DFT (PBEsol) run on Cu₈Al(100) surface (I4/mmm), d_slab = 7.6 Å (remark: doubtful) finished: work function φ = 4.59 eV
r2SCAN meta-GGA run on Hf₅TiSi₆ (C2) finished: DOS within ~0.4 eV of EF = 0.316 states/eV per atom, VRH shear modulus G = 100.9 GPa, Young's modulus E in the Hill approximation = 249.8 GPa, mixing energy relative to TiSi and HfSi in the Cmcm structure = 12.02 meV/atom, VRH Poisson's ratio = 0.238, polycrystalline longitudinal elastic wave velocity vl = 5.626 km/s
r2SCAN meta-GGA run on Sc2SiS (R-3m), (11-20) surface, 9.2 Å film finished: work function φ = 4.06 eV
PET-OMat-S+D3(BJ) (machine-learned potential) run on β-TaNO (P21/c), Pt substituting for Ta, 1 in 8 finished: energy of substitution = 8.53 eV
HSE06 hybrid DFT run on NbW₂ (P2₁/m) finished: DOS within ~0.4 eV of EF = 0.392 states/eV per atom
HSE06 hybrid DFT run on Ca2Ti2S5O (Fmm2) finished: mass per unit volume = 3.158 g/cc, average distance from each atom to its closest neighbor = 2.316 Å, a = 8.302 Å, unit-cell parameter b = 9.714 Å, lattice parameter c = 9.184 Å, mean separation ⟨d⟩ between oxygen and its 2 closest neighbors = 1.910 Å
r2SCAN meta-GGA run on LaCuGa₃ (I4mm) finished: DOS within ~0.2 eV of EF = 0.298 states/eV per atom
DFT (PBEsol) run on V₃Ru₃Ga₂(112̄0) surface (R3m), d_slab = 8.4 Å finished: work function φ = 4.71 eV